{"formula": "amorphous InGaZnO4 quenched at 3 K/ps", "case": "O atom (bonded to 1 In, 2 Ga and 1 Zn; 2.71 Å from the defect) at an O vacancy holding one H (charge -1; as H on metal; the missing O was bonded to 1 In, 1 Ga and 1 Zn; nearest metals In at 1.7 Å, Ga at 1.8 Å, Zn at 2.1 Å, Zn at 2.8 Å and Ga at 3.1 Å)", "xc": "r²SCAN", "remark": "such values missed their lab check; a learned potential made the glass; metals trap two of the electrons, and in HSE06 such forms are almost never as stable as charge +1", "¹⁷O C_Q [MHz]": -4.81, "η (EFG)": 0.54}